{"compound": "GaAs", "system": "Ag interstitial (Ag_i), charge +1, atom: Ag with 4 Ga at 2.62 Å and 6 As at 2.88 Å, part of the defect", "method": "PBEsol ΔSCF on r2SCAN geometries", "remark": "such values missed their lab check, which had only other elements; one k-point can split like atoms by about 0.3 eV", "Ag 3d BE shift referenced to the silver-on-gallium defect with charge -2 [eV]": 2.00}